{"formula": "a-InGaZnO4 cooled at a rate of 3 × 10¹² K/s", "case": "O atom (bonded to 1 In, 1 Ga and 1 Zn; to 2 In, 1 Ga and 1 Zn without the defect; 3.99 Å from the defect) at interstitial H (charge -1; as a hydroxyl; nearest metals Zn at 2.3 Å, Zn at 2.5 Å, In at 2.6 Å, In at 2.6 Å and Ga at 3.0 Å)", "xc": "r²SCAN", "remark": "such values missed their lab check; a learned potential made the glass; it may ionize in a larger cell; metals trap two of the electrons, and in HSE06 such forms are almost never as stable as charge +1", "¹⁷O quadrupolar coupling constant C_Q [MHz]": 5.54, "quadrupole asymmetry parameter η": 0.40}